Q: What does r2SCAN+D3(BJ) give for the (100) surface of RbMgSb (space group P4/nmm) (7.3 Å film)?
A: The calculated E_g is 1.02 eV.

Task: estimate the DFT (r2SCAN) result for SrCaAuSi3 (space group Fmmm).
Answer: lattice parameter a 8.293 Å, unit-cell edge length b 9.058 Å and c 14.35 Å